Calculated properties

Task: estimate the PBEsol + Landauer transport result for the Zn_Si substitutional defect at the (011) twin boundary of MnP-type NiSi (areal solute density 3.01 atoms/nm²) (remark: the same calculation in r2SCAN missed its lab check on pure metals' clean boundaries; the solute hardly binds there; the solute's site lies off the boundary plane; may not be converged).
Answer: specific resistance added to the clean boundary's 0.92 fΩ m², specific resistance 2.70 fΩ m², mean electron reflection probability 60.6 % and Landauer conductance per area 0.2245 ×10¹⁵ S/m²

Q: What does LAK + Landauer transport give for F at the Σ13 (510) symmetric tilt boundary with a [001] tilt axis in bcc tungsten (interstitial, 3.91 solute atoms/nm²) (remark: the same calculation in r2SCAN missed its lab check on pure metals' clean boundaries; may not be converged)?
A: The specific resistance added to the clean boundary's is 1.54 fΩ m², the specific resistance is 2.39 fΩ m², the mean electron reflection probability is 65.0 % and the Landauer conductance per area is 0.2716 ×10¹⁵ S/m².

Task: estimate the PBEsol + Landauer transport result for Ta at the Σ9 (114)[1-10] symmetric tilt grain boundary in fcc Ir (substituting for Ir, 0.8 solute atoms per nm²) (remark: the same calculation in r2SCAN missed its lab check on pure metals' clean boundaries; a lower structure may exist; may not be converged).
Answer: specific resistance added to the clean boundary's 0.035 fΩ m², specific resistance 0.578 fΩ m², mean electron reflection probability 54.4 % and Landauer conductance per area 0.9402 ×10¹⁵ S/m²

Q: What does LAK + Landauer transport give for P substituting for Al at the Σ5 (210)[001] symmetric tilt grain boundary in CsCl-type NiAl (2.73 solute atoms per nm²) (remark: the same calculation in r2SCAN missed its lab check on pure metals' clean boundaries; may not be converged)?
A: The specific resistance added to the clean boundary's is 0.036 fΩ m², the specific resistance is 0.887 fΩ m², the mean electron reflection probability is 47.4 % and the Landauer conductance per area is 0.5336 ×10¹⁵ S/m².

Q: What does r²SCAN + Landauer transport give for Mn at the Σ17 (530)[001] symmetric tilt grain boundary in bcc Mo (substituting for Mo, 3.46 solute atoms per nm²) (remark: this method missed its lab check on pure metals' clean boundaries; what a magnetic solute adds depends strongly on the functional; the functionals differ on the solute's moment; may not be converged)?
A: The specific resistance added to the clean boundary's is -0.064 fΩ m², the specific resistance is 0.796 fΩ m², the mean electron reflection probability is 48.8 % and the Landauer conductance per area is 0.6134 ×10¹⁵ S/m².